{"formula": "amorphous In-Ga-Zn oxide (In:Ga:Zn = 1:1:2)", "case": "Zn atom (neighbours O at 1.92, 1.97, 2.05 and 2.05 Å; H at 1.70 Å; nearest metal In at 2.91 Å; 1.7 Å from the defect) at interstitial H (charge 0; as H on metal; nearest metals Zn at 1.7 Å, Ga at 2.0 Å, Zn at 2.3 Å, Ga at 2.5 Å and Ga at 3.4 Å)", "xc": "HSE06 on r2SCAN geometries", "remark": "a learned potential made the glass; the structure isn't a minimum in HSE06; this form is never the stable one in HSE06", "net s spin on the atom (in its PAW sphere) [electrons]": -0.010, "net p spin on the atom (in its PAW sphere) [electrons]": -0.002, "net d spin on the atom (in its PAW sphere) [electrons]": 0.070}
{"formula": "amorphous indium-gallium oxide (1:2 In:Ga)", "case": "In atom (neighbours O at 2.12, 2.16, 2.17, 2.20, 2.21 and 2.23 Å; nearest metal Ga at 2.91 Å; 4.23 Å from the defect) at an O vacancy (charge +1; the missing O was bonded to 1 In and 2 Ga; nearest metals Ga at 1.8 Å, Ga at 2.0 Å, In at 2.3 Å, In at 3.3 Å and Ga at 3.5 Å)", "xc": "r²SCAN", "remark": "a learned potential made the glass; it may ionize in a larger cell; this form is never the stable one in HSE06", "net s spin on the atom (in its PAW sphere) [electrons]": 0.005, "net p spin on the atom (in its PAW sphere) [electrons]": 0.001, "net d spin on the atom (in its PAW sphere) [electrons]": 0.001}
{"formula": "am-InGaZnO4", "case": "H atom (neighbours Ga at 1.55 Å (which has 2 O); nearest O at 1.77 and 2.83 Å) at an O vacancy holding one H (charge 0; as H on metal; the missing O was bonded to 1 In, 1 Ga and 1 Zn; nearest metals Ga at 1.6 Å, In at 1.8 Å, Ga at 2.6 Å, Ga at 3.5 Å and Ga at 3.6 Å)", "xc": "LAK on r2SCAN geometries", "remark": "a learned potential made the glass; the structure isn't a minimum in HSE06; this form is never the stable one in HSE06", "net s spin on the atom (in its PAW sphere) [electrons]": 0.069}
{"formula": "amorphous In-Ga-Zn oxide (In:Ga:Zn = 2:3:1)", "case": "H atom (neighbours Ga at 1.57 Å (which has 3 O); nearest O at 2.49 and 2.64 Å) at an O vacancy holding one H (charge 0; as H on metal; the missing O was bonded to 1 In and 2 Ga; nearest metals In at 2.0 Å, Zn at 2.2 Å, In at 3.1 Å, Ga at 3.2 Å and Ga at 3.2 Å)", "xc": "HSE06 on r2SCAN geometries", "remark": "a learned potential made the glass; this form is never the stable one in HSE06", "net s spin on the atom (in its PAW sphere) [electrons]": 0.001}
{"formula": "amorphous gallium-zinc oxide (1:1 Ga:Zn)", "case": "O atom (neighbours Ga at 1.80 Å (which has 4 O), Ga at 1.81 Å (3 O); 3.43 Å from the defect) at an O vacancy holding one H (charge 0; as H on metal; the missing O was bonded to 1 Ga and 3 Zn; nearest metals Zn at 1.7 Å, Zn at 2.0 Å, Ga at 2.2 Å, Zn at 2.7 Å and Ga at 3.3 Å)", "xc": "HSE06 on r2SCAN geometries", "remark": "a learned potential made the glass; this form is never the stable one in HSE06", "net s spin on the atom (in its PAW sphere) [electrons]": 0.004, "net p spin on the atom (in its PAW sphere) [electrons]": 0.095}
{"formula": "amorphous gallium-zinc oxide (5:1 Ga:Zn)", "case": "Ga atom (neighbours O at 1.81, 1.82 and 1.87 Å; nearest metal Ga at 2.80 Å; 1.83 Å from the defect) with the most spin in its sphere at an O vacancy holding one H (charge 0; as H on metal; the missing O was bonded to 2 Ga and 1 Zn; nearest metals Ga at 1.7 Å, Ga at 1.8 Å, Zn at 2.4 Å, Ga at 2.9 Å and Ga at 3.1 Å)", "xc": "HSE06 on r2SCAN geometries", "remark": "a learned potential made the glass; this form is never the stable one in HSE06", "net s spin on the atom (in its PAW sphere) [electrons]": 0.062, "net p spin on the atom (in its PAW sphere) [electrons]": 0.107, "net d spin on the atom (in its PAW sphere) [electrons]": 0.015}
{"formula": "amorphous indium-zinc oxide (1:3 In:Zn)", "case": "Zn atom (neighbours O at 1.91, 1.97, 2.04 and 2.41 Å; H at 1.81 Å; nearest metal Zn at 2.83 Å; 1.81 Å from the defect) at an O vacancy holding two H (charge +1; as two H on metals; the missing O was bonded to 1 In and 3 Zn; nearest metals In at 1.9 Å, Zn at 2.1 Å, Zn at 2.2 Å, Zn at 2.4 Å and In at 3.3 Å)", "xc": "LAK on r2SCAN geometries", "remark": "a learned potential made the glass; the structure isn't a minimum in HSE06; this form is never the stable one in HSE06", "net s spin on the atom (in its PAW sphere) [electrons]": -0.012, "net p spin on the atom (in its PAW sphere) [electrons]": -0.002, "net d spin on the atom (in its PAW sphere) [electrons]": 0.064}
{"formula": "amorphous Ga2O3", "case": "Ga atom (neighbours O at 1.91, 1.91, 1.93, 1.94 and 2.21 Å; nearest metal Ga at 2.96 Å; 3.76 Å from the defect) at an O vacancy (charge +1; the missing O was bonded to 3 Ga; nearest metals Ga at 1.6 Å, Ga at 1.9 Å, Ga at 2.3 Å, Ga at 3.0 Å and Ga at 3.7 Å)", "xc": "r²SCAN", "remark": "a learned potential made the glass; this form is never the stable one in HSE06", "net s spin on the atom (in its PAW sphere) [electrons]": 0.003, "net p spin on the atom (in its PAW sphere) [electrons]": 0.003, "net d spin on the atom (in its PAW sphere) [electrons]": 0.001}
{"formula": "amorphous Ga-Zn oxide (Ga:Zn = 1:5)", "case": "O atom (neighbours Ga at 1.86 Å (which has 3 O), Zn at 2.01 Å (4 O), Zn at 2.04 Å (4 O), Zn at 2.05 Å (4 O); 2.9 Å from the defect) at an O vacancy (charge +1; the missing O was bonded to 2 Ga and 1 Zn; nearest metals Ga at 1.6 Å, Zn at 2.0 Å, Ga at 2.9 Å, Zn at 3.0 Å and Ga at 3.4 Å)", "xc": "HSE06 on r2SCAN geometries", "remark": "a learned potential made the glass; this form is never the stable one in HSE06", "net s spin on the atom (in its PAW sphere) [electrons]": 0.006, "net p spin on the atom (in its PAW sphere) [electrons]": 0.057}
{"formula": "amorphous mixed oxide of indium, gallium and zinc in the atomic proportions 1:2:1", "case": "Zn atom (neighbours O at 1.90, 1.96, 2.07 and 2.34 Å; nearest metal Ga at 3.04 Å; 2.32 Å from the defect) at an O vacancy (charge +1; the missing O was bonded to 1 In, 2 Ga and 1 Zn; nearest metals Ga at 1.8 Å, Zn at 2.3 Å, Ga at 2.4 Å, In at 2.5 Å and Ga at 3.6 Å)", "xc": "HSE06 on r2SCAN geometries", "remark": "a learned potential made the glass; this form is never the stable one in HSE06", "net s spin on the atom (in its PAW sphere) [electrons]": 0.006, "net p spin on the atom (in its PAW sphere) [electrons]": 0.008, "net d spin on the atom (in its PAW sphere) [electrons]": 0.005}
{"formula": "amorphous mixed oxide of indium, gallium and zinc in the atomic proportions 1:4:1", "case": "In atom (neighbours O at 2.06, 2.12, 2.16, 2.18 and 2.24 Å; nearest metal Zn at 2.92 Å; 4.49 Å from the defect) at interstitial H (charge 0; as a hydroxyl; nearest metals Ga at 2.1 Å, Ga at 2.4 Å, Zn at 2.4 Å, Ga at 2.6 Å and Ga at 3.3 Å)", "xc": "r²SCAN", "remark": "a learned potential made the glass; it may ionize in a larger cell; this form is never the stable one in HSE06", "net s spin on the atom (in its PAW sphere) [electrons]": 0.002, "net p spin on the atom (in its PAW sphere) [electrons]": 0.000, "net d spin on the atom (in its PAW sphere) [electrons]": 0.000}
{"formula": "amorphous In-Ga-Zn oxide (In:Ga:Zn = 5:1:6)", "case": "In atom (neighbours O at 2.08, 2.09, 2.18, 2.21 and 2.46 Å; nearest metal Zn at 2.99 Å; 2.4 Å from the defect) at an O vacancy (charge +1; the missing O was bonded to 4 In; nearest metals In at 1.7 Å, In at 2.2 Å, In at 2.3 Å, In at 2.4 Å and Zn at 3.7 Å)", "xc": "r²SCAN", "remark": "a learned potential made the glass; it may ionize in a larger cell; this form is never the stable one in HSE06", "net s spin on the atom (in its PAW sphere) [electrons]": 0.015, "net p spin on the atom (in its PAW sphere) [electrons]": 0.002, "net d spin on the atom (in its PAW sphere) [electrons]": 0.004}
{"formula": "amorphous gallium-zinc oxide (1:2 Ga:Zn)", "case": "O atom (neighbours Ga at 1.87 Å (which has 4 O), Zn at 1.91 Å (3 O), Zn at 1.96 Å (4 O); 2.8 Å from the defect) at an O vacancy (charge +1; the missing O was bonded to 4 Zn; nearest metals Zn at 1.8 Å, Zn at 2.0 Å, Zn at 2.1 Å, Ga at 2.9 Å and Zn at 3.0 Å)", "xc": "HSE06 on r2SCAN geometries", "remark": "a learned potential made the glass; this form is never the stable one in HSE06", "net s spin on the atom (in its PAW sphere) [electrons]": 0.004, "net p spin on the atom (in its PAW sphere) [electrons]": 0.043}
{"formula": "amorphous mixed oxide of indium, gallium and zinc in the atomic proportions 1:1:4", "case": "O atom (neighbours Ga at 1.92 Å (which has 4 O), Zn at 2.02 Å (4 O), Zn at 2.03 Å (3 O), Zn at 2.10 Å (5 O); 2.88 Å from the defect) at an O vacancy (charge +1; the missing O was bonded to 1 In and 3 Zn; nearest metals Zn at 1.7 Å, Zn at 1.9 Å, In at 2.1 Å, Zn at 2.5 Å and Ga at 3.6 Å)", "xc": "LAK on r2SCAN geometries", "remark": "a learned potential made the glass; it may ionize in a larger cell; this form is never the stable one in HSE06", "net s spin on the atom (in its PAW sphere) [electrons]": 0.006, "net p spin on the atom (in its PAW sphere) [electrons]": 0.044}
{"formula": "amorphous mixed oxide of indium, gallium and zinc in the atomic proportions 4:1:1", "case": "In atom (neighbours O at 2.12, 2.14, 2.18, 2.19, 2.20 and 2.28 Å; nearest metal In at 3.13 Å; 2.72 Å from the defect) at interstitial H (charge 0; as H on metal; nearest metals Zn at 1.7 Å, In at 2.7 Å, In at 2.7 Å, In at 2.8 Å and In at 3.0 Å)", "xc": "r²SCAN", "remark": "a learned potential made the glass; this form is never the stable one in HSE06", "net s spin on the atom (in its PAW sphere) [electrons]": -0.003, "net p spin on the atom (in its PAW sphere) [electrons]": -0.003, "net d spin on the atom (in its PAW sphere) [electrons]": -0.001}
{"formula": "amorphous mixed oxide of indium, gallium and zinc in the atomic proportions 1:3:2", "case": "In atom (neighbours O at 2.10, 2.14, 2.15, 2.18 and 2.19 Å; nearest metal Ga at 3.01 Å; 2.41 Å from the defect) at an O vacancy (charge +1; the missing O was bonded to 3 In and 1 Ga; nearest metals Ga at 1.8 Å, In at 2.4 Å, In at 2.5 Å, In at 2.6 Å and Zn at 3.0 Å)", "xc": "r²SCAN", "remark": "a learned potential made the glass; this form is never the stable one in HSE06", "net s spin on the atom (in its PAW sphere) [electrons]": 0.009, "net p spin on the atom (in its PAW sphere) [electrons]": 0.006, "net d spin on the atom (in its PAW sphere) [electrons]": 0.003}